{"formula": "clean monoclinic HfO2(-111) surface", "case": "ligand transfer O* + Hacnac → O-H* + acnac* (acnac = 4-iminopent-2-en-2-olate), which hands acnac to a top Hf atom (originally bonded to 6 O), 1.31 nm² surface cell", "xc": "r2SCAN+rVV10", "O-Hf distance at the transition state (a bond that the reaction forms) [Å]": 2.18, "H-O distance at the transition state (a bond that the reaction forms) [Å]": 1.29, "H-N distance at the transition state (a bond that the reaction breaks) [Å]": 1.23, "lower bound on the transition state's imaginary frequency [cm-1]": 841}